First-principles data

DFT (r2SCAN) gives rhombohedral Nb4GaC2 in R-3m (remark: metallic, and in good metals electrons carry most of the heat) a κ_e (Wiedemann–Franz, 300 K) of 28 W m⁻¹ K⁻¹, a bulk/shear modulus ratio of 2.10, a longitudinal speed of sound of 6.53 km s⁻¹, a transverse elastic wave velocity v_t of 3.52 km s⁻¹, a v_m of 3.93 km s⁻¹, a Debye temperature (Θ_D) of 481 K and a lower limit of lattice thermal conductivity of 1.3 W m⁻¹ K⁻¹.
DFT (r2SCAN) gives tetragonal TaPd9In2 in P4/mmm a theoretical bandgap energy of 0.0 eV.
DFT (r2SCAN) gives orthorhombic CoNi2Pt in Pmm2 a ρλ product along the least favorable axis of 9.10 ×10⁻¹⁶ Ω m² and a charge-current spin polarization P_j of 46 %.
DFT (r2SCAN) predicts that tetragonal BiRhRuO6 in P4_2nm has a closest Ru–O contact distance of 1.96 Å, a closest Rh–O contact distance of 2.01 Å and a closest Bi–O contact distance of 2.15 Å.